{"formula": "bare C54-TiSi2(001)", "case": "surface Ti atom (bonded to 10 Si, and to C of the adsorbate; 2.1 Å below the adsorbate-free surface's top heavy atom) beside reacted CF (split into C (on Si and Ti) and F (on Ti)), coverage 0.64 per nm²", "xc": "r2SCAN on r2SCAN+rVV10 geometries", "remark": "the thin slab distorts; the surface is metastable, as it has a lower form; other products may be lower", "Bader charge on Ti in the ground state [e]": 1.28, "q_Bader(Ti) with the core hole (hole charge included) [e]": 0.87}